First-principles data

When a CdVO₃(100) slab in Pnma, orthorhombic (21.4 Å film) is calculated with r2SCAN, the magnetization M is 0.20 μB/atom.

We ran SCAN+rVV10 on a TaPt(110) slab in P4/nmm, tetragonal (7.1 Å film) (remark: doubtful) and found that its electronic density of states near the Fermi level (within about 0.2 eV) is 0.669 states/eV per atom.

We ran MACE-MPA-0 (machine-learned potential) on Sn₄Cd₄S₄Te₃Se in Fmm2, orthorhombic and found that its maximum phonon frequency at Γ (simulation cell) is 205.7 cm-1.

When a neutral Se vacancy (V_Se) (site 2 of 6) in Sn₅S₄Se₆ in P3m1, trigonal (45-atom cell, from the pure elements) is calculated with r2SCAN+rVV10, the defect formation energy is 1.57 eV.